Computed values

Q: What does DFT-r2SCAN give for a lithium–hafnium defect pair (Li_Al–Hf_Al) in wurtzite aluminum nitride (ground-state structure at each charge state q) (remark: not checked against measurements)?
A: The relaxation volume in charge state +1 with the Fermi level at the valence band maximum is 10.8 Å3, the Ω_rel for q = +1 with E_F at the conduction-band minimum is 17.6 Å3, the linear strain dependence of the formation energy under in-plane biaxial tension on (001), defect charge +1, Fermi level pinned at the valence band edge is -213 meV/%, the lowest slope of formation energy vs. tensile strain among defect orientations, uniaxial stress along [100], charge +1, Fermi level at the valence band maximum is -78 meV/% and the max ∂E_form/∂ε for [100] uniaxial stress, tension positive, maximum taken over orientations, charge state q = +1, ε_F = VBM is -71 meV/%.